Computed values

| Crystal | Symmetry | System | Functional | Remark | Result |
|---|---|---|---|---|---|
| TaPtCu4 | F-43m | - | DFT-HSE06 | - | volume 12.9 Å³ per atom |
| O4SiSn | Cmmm, No. 65 | - | DFT-r2SCAN | - | longest distance from O to its first shell of neighbours 2.281 Å |
| Li3O4U | I4/mmm, No. 139 | +1% [100] uniaxial strain | OFR2 | - | volume 10.3 Å³ per atom |
| As4SiSnZn2 | I-42m, No. 121 | pressurized to 0.5 GPa | DFT-HSE06 | - | change in volume -0.711 % |
| Bi2S2Se | R-3m | +0.8% uniaxial strain along [1-100] | PET-OMat-S+D3(BJ) (machine-learned potential) | without LO-TO splitting | highest zone-center phonon 256 cm⁻¹ |
| B4N3P | Cm | - | PET-MAD-S 1.6+D3(BJ) (machine-learned potential) | - | volume 7.2 Å³ per atom |
| Ba3In4O9 | R-3 | - | DFT-r2SCAN | - | lowest optical phonon at the zone centre (negative if imaginary) -75.69 cm⁻¹; mean electronic relative permittivity 4.301; long-wavelength refractive index (mean over directions) 2.074; birefringence (extraordinary less ordinary index) 0.045 |
| CsLi2RbSe2 | P4mm, No. 99 | - | DFT-PBEsol | - | elastic Debye temperature 196.5 K |
| AgAl2IO3 | Cm, No. 8 | - | r²SCAN+D3(BJ) | - | calculated band gap 0.00 eV |
| FeLa3Sb | P4mm, No. 99 | - | DFT (LDA) | - | density of states within about 0.2 eV of the Fermi level 0.822 states/eV per atom |
| MoNb4 | I4/m, No. 87 | - | PET-OMAD-S (machine-learned potential) | - | lowest optical phonon at the zone centre (negative if imaginary) 136.5 cm⁻¹ |
| AuN2Ti3 | P6_3/mmc, No. 194 | - | DFT-r2SCAN | - | density of states within about 0.4 eV of the Fermi level 0.550 states/eV per atom |